orthorhombic ordered Rb1.5Na0.5O (Ibam)
functional: HSE
calculated least direct gap: 2.39 eV